Simulation summary

With DFT-r2SCAN, we obtain for sigma-9 (114)[1-10] symmetric tilt grain boundary in bcc Mo containing Sn (solute on the Mo site 1.9 Å away from the interface plane, boundary area of 0.84 nm² per solute atom) (remark: this method missed its lab check) an E_seg vs. substitutional solute in bulk Mo (E_seg < 0: segregation favored) of -0.52 eV.